F6LiNaSi (P312, No. 149), at 300 kelvin
functional: r2SCAN
ω at 50% κph accumulation: 68 1/cm
ω at 90% κph accumulation: 148 1/cm